{"compound": "amorphous Si₃N₄ with 4.3×10¹⁴ cm⁻² NH₂ and 4.3×10¹⁴ cm⁻² NH", "system": "reaction N-H* + HfCl4 → N-HfCl3* + HCl at a full inhibitor layer of acetylacetone (enol) (bound by Hacac + NH2* → C5H7O2* + NH3; 3.4 per nm²), surface cell area 1.16 nm²", "method": "HSE06-D3(BJ)//r2SCAN+rVV10", "remark": "not checked against measurements; an unconfirmed saddle; its edge-sharing tetrahedra may be unusually reactive; one patch of a glass that a learned potential made; the slab has a lower form", "transition-state energy (relative to the separated reactants) [eV]": 1.48, "activation barrier (from the adsorbed state) [eV]": 2.96, "shift of the transition-state energy by the inhibitor (inhibited less uninhibited surface, each at its best site) [eV]": 2.97}
{"compound": "amorphous SiO₂ with 4.1 OH/nm²", "system": "reaction [CH3O3S]* + Ru(tmm)(CO)3 → [CH3O3S]Ru(tmm)(CO)2* + CO (Ru(tmm)(CO)3 = tricarbonyl(trimethylenemethane)ruthenium) at a full inhibitor layer of methanesulfonic acid (bound by MeSO3H + OH* → CH3SO3* + H2O; 3.4 per nm²), less one molecule per cell,, surface cell area 1.45 nm²", "method": "rev-vdW-DF2//r2SCAN+rVV10", "remark": "not checked against measurements; an unconfirmed saddle; one patch of a glass that a learned potential made; the slab has a lower form", "transition-state energy (relative to the separated reactants) [eV]": 1.29, "activation barrier (from the adsorbed state) [eV]": 2.05}
{"compound": "bare Ru(0001)", "system": "reaction H2 → H* + H*, 1.01 nm² cell", "method": "r2SCAN+rVV10", "remark": "this method missed its lab check on barriers", "transition-state energy (relative to the separated reactants) [eV]": -0.66}
{"compound": "bare W(110)", "system": "reaction HfCp(NMe2)3 → C11H22HfN3* + H* (by C-H scission; HfCp(NMe2)3 = (cyclopentadienyl)tris(dimethylamido)hafnium) at a full inhibitor layer of acetic acid (bound by AcOH → C2H3O2* + ½ H2; 7.4 per nm²), less one molecule per cell,, 1.48 nm² cell", "method": "r2SCAN+rVV10", "remark": "not checked against measurements", "transition-state energy (relative to the separated reactants) [eV]": 1.94, "activation barrier (from the adsorbed state) [eV]": 2.45, "shift of the transition-state energy by the inhibitor (inhibited less uninhibited surface, each at its best site) [eV]": 5.15}
{"compound": "amorphous Al₂O₃ with 7.2 OH/nm²", "system": "reaction MoO2Br2 → MoO2Br* + Br*, surface cell area 1.11 nm²", "method": "optB88-vdW//r2SCAN+rVV10", "remark": "r2SCAN+rVV10 missed its lab check on barriers; one patch of a glass that a learned potential made; other bonds change too; the slab has a lower form", "transition-state energy (relative to the separated reactants) [eV]": -0.35}
{"compound": "amorphous HfO2 with 6.7 OH per nm²", "system": "reaction [C2H5S]* + Hf(NMe2)4 → NMe2* + [C2H5S]Hf(NMe2)3 (Hf(NMe2)4 = tetrakis(dimethylamido)hafnium) at a full inhibitor layer of ethanethiol (bound by EtSH + OH* → C2H5S* + H2O; 3.3 per nm²), less one molecule per cell,, 1.19 nm² cell", "method": "rev-vdW-DF2//r2SCAN+rVV10", "remark": "not checked against measurements; an unconfirmed saddle; one patch of a glass that a learned potential made", "transition-state energy (relative to the separated reactants) [eV]": -0.42, "activation barrier (from the adsorbed state) [eV]": 0.64}
{"compound": "Cu2O(100) with 5.6 bridging OH per nm² (a model of copper's native oxide)", "system": "reaction O-H* + MoOCl4 → O-MoOCl3* + HCl, 1.43 nm² cell", "method": "rev-vdW-DF2//r2SCAN+rVV10", "remark": "r2SCAN+rVV10 missed its lab check on barriers; a spin crossing wasn't calculated", "transition-state energy (relative to the separated reactants) [eV]": -1.45}
{"compound": "bare TiN(100)", "system": "reaction RuCp2 → C10H9Ru* + H* (by C-H scission, on the surface's metal atoms; RuCp2 = bis(cyclopentadienyl)ruthenium) at a full inhibitor layer of butylphosphonic acid (bound by BuPO3H2 → PC4H10O3* + ½ H2; 5.6 per nm²), less one molecule per cell,, 1.78 nm² cell", "method": "rev-vdW-DF2//r2SCAN+rVV10", "remark": "not checked against measurements; from a constrained structure, not a true saddle", "transition-state energy (relative to the separated reactants) [eV]": 5.17, "activation barrier (from the adsorbed state) [eV]": 5.71, "shift of the transition-state energy by the inhibitor (inhibited less uninhibited surface, each at its best site) [eV]": 4.33}